First-principles data

With r²SCAN, we obtain for Cu2GaAlO2Se2 (C2, monoclinic) a ⟨d⟩ from the O site to its 4 NNs of 2.074 Å.